First-principles data

Fe6CoPt (space group I4/mmm), Ga substituting for Pt, 1 in 4
functional: DFT-PBEsol
unit-cell edge length a: 5.726 Å
unit cell dimension c: 5.723 Å
average bond length at the dopant site (8 nearest neighbors): 2.451 Å
per-atom volume change ΔV/V_0: -1.069 %